1. the reaction CH3CO* → CH3* + CO* on Ir(100): RPBE//rev-vdW-DF2 (remark: not checked against measurements) energy of reaction with all species adsorbed separately -0.64 eV
2. Si32P4O74 supercell representing PSG with Si/P = 8, reaction Si-O + H2S → Si-SH + H-O of one molecule with one Si-O bond, at a typical Si–O–Si linkage of 141°, breaking bond 1.62 Å, target Si bonded to 4 O, leaving O to 2 Si: PBE0-D3(BJ) on r²SCAN+rVV10 geometries (remark: the same calculation in r2SCAN+rVV10 missed its lab check on reaction energies; the glass is a bond-switching model; other bonds change too) reaction energy relative to the gas-phase molecule and the pristine glass (negative = exothermic) 1.51 eV
3. reaction SiHCl3* → SiHCl2* + Cl* on Si-terminated tetragonal MoSi2(112) precovered with 3.6 (Cp) per nm², simulation cell of 1.65 nm² in the surface plane: r²SCAN+rVV10//rev-vdW-DF2 (remark: not checked against measurements; the layer rearranges into a higher form than its reference, and a lower one may exist; the search may have missed a lower arrangement of the layer) energy of reaction with all species adsorbed separately 0.08 eV
4. reaction Co(acac)* → Co(CH3C(O)CC(CH3)O)* + H* on Co/Si-terminated CoSi2(110), acac: acetylacetonate: optB88-vdW//rev-vdW-DF2 (remark: this method puts whole depositions too far uphill) energy of reaction with all species adsorbed separately 0.02 eV
5. CH3* + CH2* formation from C2H5* on the (210) plane of HfSi with a terminating Si layer (unit cell edges b < c < a): RPBE//rev-vdW-DF2 (remark: not checked against measurements) energy of reaction with all species adsorbed separately 0.28 eV
6. the reaction Ta(HN(CH3)2)(N(CH3)2)3N* → Ta(N(CH3)2)3N* + HN(CH3)2* on N-terminated ε-TaN(10-11): r²SCAN+rVV10//rev-vdW-DF2 (remark: this method puts whole depositions too far uphill) energy of reaction with all species adsorbed separately -1.60 eV
7. NH2/NH-terminated β-Si3N4(0001) (6.0 and 6.0 nm⁻², respectively), reaction N-TaCl4* + N2H4 → N-TaCl3(NHNH2)* + HCl (co-reactant's ligand exchange; following N-H* + TaCl5 → N-TaCl4* + HCl; the grafted Ta is bonded to one N of the surface; one surface proton has also moved), periodic cell with a 1.50 nm² cross section: RPBE//r²SCAN+rVV10 (remark: not checked against measurements; other bonds change too) energy of the separated products relative to the separated reactants 1.21 eV, reaction energy ΔEr before product desorption, referenced to the separated reactants 0.81 eV, desorption energy of the gaseous byproduct 0.40 eV
8. ZnF2(110) with one added ZnF2 unit, ligand transfer F* + SiCl2(CH3)2 → Cl* + SiFCl(CH3)2, which hands Cl to the added Zn atom (originally bonded to 5 F), 1.65 nm² cell: ωB97M-V//r²SCAN+rVV10 (remark: not checked against measurements; the product has a lower form) net reaction energy including product desorption, relative to the separated reactants -0.54 eV, desorption energy of the product molecule 1.26 eV
9. surface decomposition of AlF3* to AlF2* + F* on the Al termination of NiAl(100): optB88-vdW//rev-vdW-DF2 (remark: this method puts whole depositions too far uphill) energy of reaction with all species adsorbed separately 0.13 eV
10. bare α-Al2O3(0001), reaction AlMe2* → AlMe* + Me* (further dissociation; following AlMe3 → AlMe2* + Me*; the grafted Al is bonded to three O of the surface), 1.37 nm² cell: r²SCAN+rVV10 (remark: not checked against measurements; other bonds change too) energy of reaction -0.35 eV
11. Ta(110) with 4.9 Cl per nm² on its terrace, etch step *TaCl2 + *Cl → TaCl3(g) (the Ta is an adatom, and takes Cl from the terrace), 1.23 nm² cell: RPBE//r²SCAN+rVV10 (remark: not checked against measurements) ΔEr for forming the separated products 3.14 eV, reaction energy, final state the adsorbed product in its most stable form found 0.53 eV, negative of the adsorption energy of the gaseous product in its most stable adsorbed form found 2.60 eV
12. InN(0001) with H background coverage around the reaction site, reaction Cl* + H* → HCl(g) (recombinative desorption) at two neighbouring top atoms (In-Cl and In-H), θ(H) = 3/4, in-plane cell area 1.30 nm²: HSE06-D3(BJ)//r²SCAN+rVV10 (remark: not checked against measurements; its electronic state is in doubt) ΔE to the non-interacting products (reaction energy) 2.20 eV
13. dissociation of adsorbed CH2C(O)CHC(CH2)O into adsorbed CH2C(O)CHC(CH)O and H on the Al/Ru-terminated RuAl(110) surface: optB88-vdW//rev-vdW-DF2 (remark: not checked against measurements) energy of reaction with all species adsorbed separately -0.13 eV
14. reaction Hf(HN(CH3)2)(N(CH3)2)CpN* → Hf(N(CH3)2)CpN* + HN(CH3)2* on Hf/N-terminated HfN(100): optB88-vdW//rev-vdW-DF2 (remark: this method puts whole depositions too far uphill) energy of reaction with all species adsorbed separately -0.33 eV
15. decomposition of adsorbed Rh(CH2CHCH2)2 to adsorbed Rh(CH2CHCH2) and adsorbed CH2CHCH2 on the Rh(100) surface: r²SCAN+rVV10//rev-vdW-DF2 (remark: this method puts whole depositions too far uphill) energy of reaction with all species adsorbed separately -0.03 eV
16. hydroxylated m-HfO2(-111) (2.3 terminal OH, 2.3 bridging OH and 2.3 H2O per nm²), reaction O-H* + GaMe3 → O-GaMe2* + CH4 (first ligand exchange), 1.31 nm² slab cell: ωB97M-V//r²SCAN+rVV10 (remark: not checked against measurements) overall reaction energy, from separated reactants to separated products -2.06 eV, reaction energy ΔE, separated reactants → separated products, at the most favorable site found -2.23 eV, energy of the adsorbed products relative to the separated reactants, before desorption -2.36 eV, desorption energy E_des (gaseous product) 0.30 eV